[r2SCAN] purple plague (AuAl2) (Fm-3m, #225), Sb dopant on an Au site (Sb(Au)): net Bader charge of antimony = -2.18 e, Sb site moment, m(Sb) = 0 μB, defect relaxation volume = 12.4 Å³, minimum Sb-Al distance = 2.83 Å
[r2SCAN] titanium nitride (TiN) (Fm-3m, #225), vacancy-mediated Sb diffusion, substituting for N, as a complex with a vacant N site: net Bader charge of the Sb atom in the transition state = -0.95 e, local magnetic moment on Sb in the transition state = 0 μB, relaxation volume at the saddle point = 28.4 Å³, d_min(Sb-Ti) at the TS = 2.38 Å, d_min(Sb-N) at the TS = 2.63 Å